Calculated properties

When InAsAlP$_{3}$ [P3m1] is calculated with DFT (PBEsol), the volume per atom is 22.4 Å³/atom.
When KTaSe$_{3}$ [Pm-3m] is calculated with DFT (PBE), the DOS within ~0.2 eV of E$_{F}$ is 0.441 states/eV per atom.
When InAl3P2As2 [P-4m2] is calculated with DFT (PBEsol), the volume per atom is 22.8 Å³/atom.
We ran PET-OMAD-S (machine-learned potential) on tetragonal LiInO$_{2}$ and found that its Hill-averaged shear modulus G$_{H}$ is 65.17 GPa, its Young's modulus E in the Hill approximation is 164.3 GPa, its elastic tensor component C$_{11}$ is 230.2 GPa, its elastic tensor component C$_{12}$ is 107.4 GPa, its elastic tensor component C$_{13}$ is 76.24 GPa and its elastic tensor component C$_{33}$ is 120.4 GPa.